Computed values

* Sr2CdSe2F2 (P-4m2): PET-MAD-S 1.6 (machine-learned potential) (remark: without LO-TO splitting) highest phonon wavenumber at q = 0 (without LO–TO splitting) 312 cm⁻¹
* Ca2Cu3Si (calcium copper silicide) (R-3m, no. 166): DFT-PBEsol density of states within about 0.2 eV of the Fermi energy 0.440 states/eV per atom, arithmetic mean of the Voigt and Reuss shear moduli 41.72 GPa, VRH Young's modulus 106.7 GPa, elastic constant C11 141.0 GPa, elastic constant C12 50.05 GPa, elastic constant C13 50.99 GPa
* FrNiH (francium nickel hydride) (Cmcm, no. 63): DFT-r2SCAN atomic volume 24 Å³ per atom
* Mg2CaPAs (Cm, no. 8): DFT-PBEsol static k value 15
* InGa2AlSb4 (P-42m), +1% biaxial strain in the (001) plane: DFT-r2SCAN (remark: without LO-TO splitting) highest phonon wavenumber at q = 0 (without LO–TO splitting) 304 cm⁻¹
* Sr6S5Se (C2/m), +1.5% biaxial strain in the (001) plane: DFT-PBEsol strain energy per atom 3.402 meV/atom, mean biaxial stress (tension positive) 1.319 GPa
* intermetallic SrLi3 (Pm-3m, no. 221): SCAN (remark: doubtful: it includes the strain energy of another functional's geometry) mixing enthalpy (reference states: Sr and Li, both in space group Fm-3m) 94.26 meV/atom
* Ga2Se2Te (I41md), +1.5% biaxial strain in the (100) plane: PET-OMat-S (machine-learned potential) strain energy per atom 1.803 meV/atom, mean biaxial stress (tension positive) 0.578 GPa